Computed values

Calculations on adsorbed RuOF₄ on Ru(0001) with preadsorbed O at 9.8 atoms/nm² (slab cell with a surface area of 1.02 nm²) with optB88-vdW//rev-vdW-DF2 (remark: the same calculation in rev-vdW-DF2 missed its lab check on clean surfaces; the layer rearranges into a higher form than its reference, and a lower one may exist) yield a chemisorption or physisorption energy (negative if bound) of -1.95 eV and an adsorption energy penalty vs. the clean surface (positive = weaker binding) of 2.74 eV.
Calculations on the ligand transfer F* + CCl4 → Cl* + CFCl3, which hands Cl to a top La atom (originally bonded to 9 F) on LaF₃(0001) slab (1.33 nm² slab cell) with transition-state theory on rev-vdW-DF2//r2SCAN+rVV10 (remark: r2SCAN+rVV10 missed its lab check on barriers; a lower path may exist; other bonds change too) yield a base-10 logarithm of the forward rate per unoccupied site in s⁻¹, from the gas at 1 Torr, 150 °C of -12.3, a base-10 logarithm of the forward rate per unoccupied site in s⁻¹, from the gas at 1 Torr, 250 °C of -9.4, a base-10 logarithm of the forward rate per unoccupied site in s⁻¹, from the gas at 1 Torr, 350 °C of -7.5, a log10 of the unimolecular rate constant in s⁻¹ at 150 °C, adsorbed state to transition state of -5.8, a log10 of the unimolecular rate constant in s⁻¹ at 250 °C, adsorbed state to transition state of -2.1 and a log10 of the unimolecular rate constant in s⁻¹ at 350 °C, adsorbed state to transition state of 0.3.
Calculations on gaseous MnCp(CO)(CNMe) (name: carbonyl(cyclopentadienyl)(methyl isocyanide)manganese) with ωB97M-V//ωB97X-D3(BJ) (remark: a ground state's spin is unsure) yield a Mn 3d weight in the hole orbital created by vertical ionization of 76 %, a C 2p weight in the hole orbital created by vertical ionization of 14 %, an O 2p weight in the hole orbital created by vertical ionization of 8 % and an RMS radius of the orbital vacated by vertical ionization of 1.4 Å.
Calculations on the reaction of SiF₃(Si(GeH₃)(SiH₃)₂) with HF in water to yield SiF₄ and SiH(GeH₃)(SiH₃)₂ (1 mol dm⁻³ in pure water, undissociated forms, no explicit solvent) with ωB97M-V/C-PCM//B3LYP-D4 (remark: checked against only a few measurements) yield a reaction free energy at 25 °C of -120.4 kJ/mol.
With r2SCAN meta-GGA, we obtain for zinc(II) oxide (P6₃mc, No. 186) (B4 structure, tensile axis ∥ [21̄1̄3], uniaxial stress state) a ΔV/V0 at 15% tensile strain of 2.0 %, a ΔV/V0 at 17.5% tensile strain of 1.9 %, a ΔV/V0 at 19% tensile strain of 1.1 %, a ΔV/V0 at 19.6% tensile strain of 0.8 %, a ΔV/V0 at 20% tensile strain of 0.5 % and a ΔV/V0 at 20.3% tensile strain of 0.3 %.
With HSE06 hybrid DFT, we obtain for interstitial N₂ in a-InGaZnO₄ (cooling rate 270 K/ps) (remark: a learned potential made the glass; not checked against measurements; a lower hop is often missed; one hop doesn't show how mobile it is) a standard deviation across sites adjoining voids of the lowest barrier height ΔE‡ for one-step relocation of N₂ (net charge 0) of 0.98 eV.
Calculations on Ga_Si near the a-SiO₂/a-InGaZnO₄ interface (model 2) (1.6 Å into the amorphous SiO2 from interface 1, at a site bonded to 4 O, Fermi level at the VBM of amorphous InGaZnO4, against α-Ga and Si) with r2SCAN meta-GGA (remark: one site in one model; not checked against measurements) yield an E_f (q = -1) of 5.36 eV.
Calculations on a Zn atom (bonded to 4 O; 3.28 Å from the defect) at an O vacancy (charge 0; the missing O was bonded to 2 Ga and 1 Zn; nearest metals Ga at 1.4 Å, Zn at 1.8 Å, Ga at 2.0 Å, Zn at 3.1 Å and Zn at 3.2 Å) in amorphous ternary oxide containing gallium and zinc in a mole ratio of 1 to 1 with HSE06 on r2SCAN geometries (remark: such values missed their lab check; a learned potential made the glass) yield a QCC C_Q for Zn-67 of -28.5 MHz.
With HSE06 hybrid DFT, we obtain for a defect pair of strontium replacing hafnium and yttrium replacing hafnium in ordered Hf₀.₅Zr₀.₅O₂ (Pc, No. 7) (ordered alloy, lowest-energy configuration for each charge state) (remark: the pair may not be bound; its two charges lie on unlike sites or axes; not checked against measurements) a Fermi level above EV at which the stable charge state changes between -1 and -3, for a hydrostatic volume change of -1.5% of 1.515 eV, a Fermi level above EV at which the stable charge state changes between -1 and -3, for a hydrostatic volume change of +1.5% of 1.447 eV, an ε(-1/-3) − E_VBM at -2% biaxial (001) strain of 1.548 eV, an ε(-1/-3) − E_VBM at +2% biaxial (001) strain of 1.419 eV, a defect level E(-1/-3) − Ev, uniaxially stressed along [100] to -1% strain of 1.447 eV and a defect level E(-1/-3) − Ev, uniaxially stressed along [100] to +1% strain of 1.508 eV.
Calculations on the sublimation 1/2 Al2(C11H23NO3)2(Me)2(s) → AlC12H26NO3(g) (C11H23NO3 has SMILES COCCN(CC(C)(C)[O-])CC(C)(C)[O-]) (molecular crystal, space group P-1, 1 formula unit per primitive cell) with r2SCAN+rVV10//rev-vdW-DF2 (remark: the same calculation in rev-vdW-DF2 missed its lab check on differences between like compounds) yield a ΔE_sub (static, no vibrations) of 202.7 kJ/mol and a molar sublimation enthalpy Δ_subH_m(298 K) of 195.8 kJ/mol.
With RPBE//r2SCAN+rVV10, we obtain for the removal of one surface atom as RhBr(g) on Br-adsorbed Rh(111) (θ = 8.0 Br/nm², initially adsorbate-free surface) (0.75 nm² slab cell) (remark: not checked against measurements; an upper bound; r2SCAN+rVV10's magnetism here may be an artefact) a lowest removal energy found among the sites, with any ligands supplied by the surface of 3.36 eV.
Calculations on an O₂_i molecule in a-In-Ga-Zn-O at an In:Ga:Zn atomic ratio of 5:1:3 with HSE06 hybrid DFT (remark: a learned potential made the glass; not checked against measurements, and a related check on crystals missed) yield a standard deviation of the transition level ε(0/-1) over void-adjacent sites of 0.40 eV.